{"compound": "Mg2ZrBr6", "space_group": "P21/m", "method": "r2SCAN+rVV10", "magnetization M [Bohr magnetons per atom]": 0.00}
{"compound": "K2MnIO6", "space_group": "I4/mmm", "method": "r²SCAN", "magnetization M [Bohr magnetons per atom]": 0.40}
{"compound": "CsNbBr6", "space_group": "F-43m", "method": "r2SCAN+rVV10", "magnetization M [Bohr magnetons per atom]": 0.00}
{"compound": "Sc3Fe2Si3", "space_group": "Cmcm", "method": "PBEsol", "magnetization M [Bohr magnetons per atom]": 0.00}